DFT results

DFT-r2SCAN run on a-InGaO (In:Ga = 2:1), In atom (bonded to 5 O; to 6 O without the defect; 2.58 Å from the defect) at an O vacancy holding one H (charge +1; as H on metal; the missing O was bonded to 2 In and 1 Ga; nearest metals Ga at 1.9 Å, In at 2.3 Å, In at 2.6 Å, In at 3.2 Å and In at 3.4 Å) (remark: not checked against measurements; a learned potential made the glass; without the cell's charged background, about 0.2 eV higher per unit of positive charge; with the core hole its sign may differ) finished: initial-state In 1s core-level shift (CLS) from the mean In binding energy in the defect-free film = 0.33 eV, In 1s BE shift (initial state only, same atom, defective minus pristine) = 0.26 eV
DFT-r2SCAN run on amorphous In-Ga-Zn oxide (In:Ga:Zn = 2:1:2), In atom (bonded to 4 O and 1 H; to 4 O without the defect; 1.94 Å from the defect) at an O vacancy holding one H (charge +1; as H on metal; the missing O was bonded to 2 In and 1 Ga; nearest metals In at 2.0 Å, Ga at 2.0 Å, In at 2.1 Å, Ga at 3.2 Å and Zn at 3.6 Å) (remark: not checked against measurements; a learned potential made the glass; includes a lasting rearrangement of the glass; without the cell's charged background, about 0.2 eV higher per unit of positive charge; with the core hole its sign may differ) finished: initial-state In 1s core-level shift (CLS) from the mean In binding energy in the defect-free film = 0.36 eV, In 1s BE shift (initial state only, same atom, defective minus pristine) = 0.05 eV